PET-MAD-S 1.6 (machine-learned potential) gives Sc4As3S [Cmmm, no. 65] a formation energy of -1.8 eV per atom.
LDA gives CaI2 [P-62m] a volume of 32 Å³ per atom.
PBEsol gives LaScPt2Zn [F222, no. 22] a volume of 20 Å³ per atom.
r2SCAN gives TeSO6 [R-3, no. 148] an electron effective mass of 0.56 electron masses.
HSE06 predicts that Ba3OSe2 [P-3m1, no. 164] has a density of 5.311 g/cm³, a mean distance to the nearest neighbour of 3.081 Å, a lattice constant a of 4.392 Å, a lattice constant c of 10.96 Å and a mean distance from the Se site to its 6 nearest neighbours of 3.239 Å.
vdW-DF-cx gives Rb2KAu3Bi2 [R-3m, no. 166] (P = 2 GPa) a volume of 30 Å³ per atom.
HISS predicts that hexagonal FeGe [P6/mmm] (+3% biaxial strain in the (10-10) plane) has a density of states within about 0.2 eV of the Fermi level of 0.262 states/eV per atom, a spin polarisation near the Fermi level of 13.46 %, a largest spin moment on one atom of 3.014 μB, an energy relative to the unstrained cell of 18.35 meV/atom and a mean in-plane stress, positive in tension of 5.857 GPa. In the lab, unstrained FeGe (hexagonal, P6/mmm) shows an ordered moment of 1.67 μB (for Fe, 4.2 K).
PET-MAD-S 1.6+D3(BJ) (machine-learned potential) predicts that Hg4SeTe3 [Pmm2, no. 25] has a bulk modulus of 42 GPa.